First-principles data

Q: What does r2SCAN+rVV10 give for ScPO4(110)/SrTiO3(100)?
A: The work of separation is 0.756 J/m², the smallest cross-interface atomic separation is 2.04 angstrom and the interface dipole (ID) is 1.08 eV.

Q: What does r2SCAN+rVV10 with HSE06 band edges give for I-4 ZnIn2Se4(100) on Fd-3m MgAl2O4(100)?
A: The barrier height for holes going from the film to the substrate is 2.73 eV and the barrier height for electrons going from the substrate to the film is -2.72 eV.

Q: What does r2SCAN+rVV10 with HSE06 band edges give for monolayer MoSSe (Se side down) on Ti2CCl2 (remark: this method failed a lab check: a barrier's change between two contacts, against spectra)?
A: The Schottky barrier Φn is 1.11 eV and the Schottky barrier Φp is 0.836 eV.

Q: What does r2SCAN with HSE06 band edges give for the interface between Bi and Cd2SeTe(001) (remark: this method failed a lab check: a barrier's change between two contacts on one III–V crystal; this method failed a lab check: a barrier's change between two nitrides or other such compounds on Si or Ge)?
A: The Schottky barrier Φn is 0.348 eV and the Schottky barrier Φp is 0.749 eV.

Task: estimate the r2SCAN+rVV10 with HSE06 band edges result for an AlInAs2(001) [zincblende (100)]/MgBe2N2(10-11) heterostructure.
Answer: barrier height for holes going from the film to the substrate 0.901 eV and barrier height for electrons going from the substrate to the film -3.13 eV

Task: estimate the DFT (r2SCAN) result for rutile NbO2 (P42/mnm).
Answer: weight gain in the first step of nickel uptake 40.5 %

Task: estimate the DFT (r2SCAN) result for an Y3Pd/amorphous Al2O3 stack (remark: a learned potential made the glass; this method failed a lab check: effective work function on HfO₂).
Answer: effective metal work function 3.44 eV

Q: What does r2SCAN+rVV10 give for Cu3NbSe4(110)/RbTbSe2(10-11)?
A: The work of separation is 0.686 J/m², the smallest cross-interface atomic separation is 2.28 angstrom and the interface dipole (ID) is 1.72 eV.

Task: estimate the r2SCAN+rVV10 with HSE06 band edges result for AgTcO4(001) covered by HfB12(100) (remark: this method failed a lab check: a barrier's change between two metals on one substrate).
Answer: Schottky barrier Φn 0.247 eV and Schottky barrier Φp 2.27 eV

Task: estimate the r2SCAN+rVV10 result for SrS(100)/Ag3AsS3(11-20).
Answer: work of separation 0.632 J/m², smallest cross-interface atomic separation 2.35 angstrom and interface dipole (ID) -1.70 eV

Q: What does r2SCAN+rVV10 give for Pt2B(0001)/ScGe2(021)?
A: The work of separation is 3.11 J/m², the smallest cross-interface atomic separation is 2.41 angstrom and the contact potential is 0.810 eV.

Task: estimate the r2SCAN+rVV10 with HSE06 band edges result for trigonal SiO2(01-11) covered by RhSi(100) (remark: this method failed a lab check: a barrier's change between two metals on one substrate).
Answer: Schottky barrier Φn 3.67 eV and Schottky barrier Φp 4.19 eV

Task: estimate the r2SCAN+rVV10 with HSE06 band edges result for a TiO2(101) [I4_1/amd]/FeP2(001) heterostructure, coincidence cell 2.
Answer: barrier height for holes going from the film to the substrate -2.50 eV and barrier height for electrons going from the substrate to the film -0.524 eV

Q: What does DFT (r2SCAN) give for Ca2ScO3 (Immm, #71) (remark: the crystal is unstable)?
A: The energy released on reaction with solid magnesium is 0.75 eV per Mg atom.

Q: What does r2SCAN+rVV10 give for the interface between Ir(001) and baryte-structured BaSO4(001)?
A: The interfacial distance is 2.16 angstrom.

Task: estimate the DFT (r2SCAN) result for Hf4AgZn (P4/mmm, #123).
Answer: volume 20.0 A^3/atom

Q: What does r2SCAN+rVV10 with HSE06 band edges give for a Mg3NF3(100)/LaOF(001) heterostructure?
A: The barrier height for holes going from the film to the substrate is 0.419 eV and the barrier height for electrons going from the substrate to the film is -0.492 eV.

Q: What does r2SCAN+rVV10 give for C2/m Nb2Se(001) on R-3m BaSiF6(10-10)?
A: The smallest cross-interface atomic separation is 2.33 angstrom and the interface dipole (ID) is 0.468 eV.

Task: estimate the r2SCAN+rVV10 with HSE06 band edges result for a Si2N2O(110)/Tm2O2S(01-11) heterostructure (remark: 4f levels left out).
Answer: barrier height for holes going from the film to the substrate -0.249 eV and barrier height for electrons going from the substrate to the film 2.27 eV

Task: estimate the r2SCAN+U result for a (0001) slab of NiGeTeO6 (P-31c, #163).
Answer: ionization potential (IP) 7.23 eV

Task: estimate the r2SCAN+rVV10 result for tetragonal MoO2(100)/Sr2Ta2O7(010).
Answer: smallest cross-interface atomic separation 2.72 angstrom and interface dipole (ID) -0.290 eV

Task: estimate the DFT (r2SCAN) result for Pt2Mo-type VNi2 (Immm).
Answer: ΔEf -0.23 eV/atom

Task: estimate the r2SCAN+rVV10 result for Imm2 SrSi6N8(110) on P63/mmc MoTe2(0001), fit 2.
Answer: smallest cross-interface atomic separation 2.68 angstrom

Q: What does r2SCAN+rVV10 give for CdP2(100)/CuInS2(103)?
A: The work of separation is 0.869 J/m², the smallest cross-interface atomic separation is 2.48 angstrom and the interface dipole (ID) is -1.43 eV.